DFT results

| Crystal | Case | Functional | Remark | Closest O···H contact, O of the molecule to H of an inhibitor [Å] | Elevation of the precursor's Mo above the highest non-hydrogen atom of the undisturbed layer [Å] | Adsorbate net charge from Bader analysis [e] |
|---|---|---|---|---|---|---|
| bare (100) face of TiN | tricarbonyl(cycloheptatriene)molybdenum adsorbed on a full inhibitor layer of pyridine (bound by pyridine → C5H4N* + ½ H2; 4.5 per nm²), A = 1.78 nm² per cell | r2SCAN+rVV10 | its electronic state is in doubt | 2.52 | 3.3 | -0.28 |